Within r²SCAN+rVV10, the ligand transfer O* + MoF6 → O-MoF5* + F*, which hands F to a top Ti atom (originally bonded to 5 O) on bare anatase TiO2(101) (1.55 nm² cell) is found to have a r(F-Ti) at the TS, bond formed of 2.26 angstrom, a r(Mo-O) at the TS, bond formed of 2.91 angstrom, a Mo-F separation at the saddle point (bond broken in the reaction) of 1.91 angstrom and a lower bound on the imaginary frequency of the transition state of 51 cm-1.